Q: What does optB86b-vdW on r²SCAN geometries give for Ca migration by the vacancy mechanism in TaN in P-6m2 (on Ta's site, paired with a vacancy of Ta) (remark: not checked against measurements; a structure wasn't relaxed in its final electronic state; activation energies built on it missed their lab check)?
A: The in-plane migration barrier, (001) plane is 3.80 eV, the upper-bound activation energy for migration in three dimensions is 4.14 eV and the maximum saddle-point energy of the dopant-moving jumps, with the lowest dopant–vacancy pair as zero is 1.10 eV.

Q: What does DFT (r2SCAN) give for Pt migration by the vacancy mechanism in ScAl in Pm-3m (on Sc's site, paired with a vacancy of Sc) (remark: not checked against measurements; the whole cell distorts, so it may depend on the cell's size; an upper bound; activation energies built on it missed their lab check)?
A: The migration barrier in all three dimensions is 1.12 eV and the maximum saddle-point energy of the dopant-moving jumps, with the lowest dopant–vacancy pair as zero is 1.05 eV.